Calculations on a neutral Cr vacancy in HfCrPt6 (P4/mmm) (32-atom cell) with PBEsol+DMFT yield a largest persistent d-electron local moment in the paramagnet of 3.873 μB and a highest instantaneous on-site magnetic moment of the d electrons of 4.040 μB.
Calculations on substitutional chlorine on the sulfur site (Cl_S) (site 1 of 2) in CsCoS₂ (No. 71) (site fraction 1/16) with PBEsol+DMFT yield a largest persistent d-electron local moment in the paramagnet of 1.546 μB and a highest instantaneous on-site magnetic moment of the d electrons of 1.919 μB.